Computed values

crystal; space group; system; method; remark; result
CrRu5Si4; P4/mmm; neutral Ru vacancy (VRu) (site 2 of 3), periodic cell with 40 atoms; r²SCAN; not the ground state; "average outward breathing displacement of the defect's nearest neighbours -0.040 Å; largest host-atom relaxation distance 0.063 Å"
TiWMoAl; F-43m; -; PET-OMAD-S (machine-learned potential); -; ΔH_f -0.10 eV/atom
Nb4WCr3N4; P4mm; neutral Nb vacancy (VNb) (site 2 of 4), periodic cell with 48 atoms; rev-vdW-DF2; -; N(E) within ~0.4 eV of E_F 0.419 states/eV per atom
RbHgGaF6; P312; neutral He interstitial defect (He_i), periodic cell with 27 atoms; r²SCAN; -; largest host-atom relaxation distance 0.051 Å
CoAuSn4; P4/mmm; -; PET-OMat-S (machine-learned potential); without LO-TO splitting; highest phonon wavenumber at q = 0 (without LO–TO splitting) 162 cm-1
ScBiS3; P2_1/m; (100) face, 12.2-Å-thick slab; PBEsol; -; ionization energy 6.63 eV
NbWS3Se; Pm; neutral Se vacancy, 36-atom cell, from the pure elements; r2SCAN+D3(BJ); -; energy of formation 2.78 eV
Mg2HgZnTe4; P3m1; (11-20) face, 11.2-Å-thick slab; HSEsol; -; electron affinity χ 3.73 eV